| compound | space group | case | functional | remark | ¹³C isotropic hyperfine parameter a_iso [MHz] | axial component b of the carbon-13 hyperfine tensor (A∥ = a + 2b) [MHz] | Voronoi spin population of the atom [electrons] |
|---|---|---|---|---|---|---|---|
| C | Fd-3m | Ni on C's site, charge +1, spin 1/2, about C2v symmetry, nucleus: C with 4 C at 1.47 to 1.55 Å, 2.59 Å from the atom with the most spin, mean of 2 alike | DD-PBE0 on HSE06 geometries | - | -4.66 | 2.31 | 0.013 |
| 4H-carborundum | - | vanadium atom occupying a silicon lattice site complexed with the hydrogen interstitial, 4H polytype, charge -1, spin 1/2, on the hexagonal site of Si, about Cs symmetry, nucleus: C with 3 Si at 1.84 to 1.87 Å and 1 V at 2.00 Å, 2.0 Å from the atom with the most spin, mean of 2 alike | PBEsol on HSE06 geometries | a mean over unlike nuclei or directions | -12.9 | 0.96 | -0.003 |